Calculated properties

crystal & case & theory & remark & stable charge state at the VBM of In0.5Ga0.5As [e] & lowest-energy charge state with the Fermi level at the In0.5Ga0.5As CBM [e] \\
\hline
an O vacancy with added 2 H near the interface of Al2O3 on cation-terminated In0.5Ga0.5As(001) & 0.1 Å into the In0.5Ga0.5As from interface 1, the upper cation-terminated (001) face of In0.5Ga0.5As against Al2O3 & DFT-HSE06 & one site in one model; shallow levels aren't counted & 2 & 0.00 \\